Simulation summary

LDA on r2SCAN+rVV10 geometries run on free-standing (001) slab of polar orthorhombic (Pca21) ZrO2 with 6 cation layers, c as the polar axis, biaxial strain of +1.5%, no adsorbates, positive and negative faces defined by the unrelaxed slab's polarization (remark: not checked against measurements) finished: energy of the equally strained parent crystal relative to the unstrained bulk monoclinic (P21/c) phase = 87.1 meV per cation
LDA on r2SCAN+rVV10 geometries run on a free-standing (010) film of 6 cation layers cut from antipolar orthorhombic (Pbca) Hf0.5Zr0.5O2, indexed on a 10.0 × 5.2 × 5.1 Å cell, Hf and Zr in alternate planes, at +3% biaxial strain, bare (remark: not checked against measurements) finished: energy of the equally strained parent crystal relative to the unstrained bulk monoclinic (P21/c) phase = 145.2 meV per cation
HSE06 on r2SCAN+rVV10 geometries run on free-standing (110) slab of polar orthorhombic (Pca21) HfO2 with 8 cation layers, ε_biaxial = -3%, bare slab, polar axis ∥ [001] (remark: not checked against measurements) finished: energy of the equally strained parent crystal relative to the unstrained bulk monoclinic (P21/c) phase = 171.5 meV per cation